Computed values

HSE06 predicts that V_P near the interface of a HfO<sub>2</sub> layer on the In-terminated InP(001) surface (2.0 Å into the InP from interface 2, the lower cation-terminated (001) face of InP against HfO2, at a site bonded to 4 In) (remark: one site in one model; a metastable level; this method missed its lab check) has a vertical charge transition level above the InP VBM (charge +3 → +2) of 1.18 eV, a reorganization energy in the final charge state, q = +3 → +2 of 0.55 eV, a vertical charge transition level above the InP VBM (charge +2 → +3) of -0.02 eV, a reorganization energy in the final charge state, q = +2 → +3 of 0.65 eV and a mass-weighted atomic displacement on charge capture or emission, ΔQ (+3/+2) of 7.6 amu^½ Å.